Computed values

crystal; system; theory; remark; log10 γ (reaction probability per gas-phase collision with the surface, no blocking by the layer, 300 °C)
reaction H2O2* → 2 OH* on Rh(111) precovered with 1.9 (MeCp) per nm²; 1.57 nm² cell; harmonic transition-state theory on r2SCAN+rVV10//rev-vdW-DF2; "the same calculation in rev-vdW-DF2 missed its lab check on clean surfaces' barriers; any barrier to entering the layer is left out; the slab's lower magnetic state isn't used"; 0.0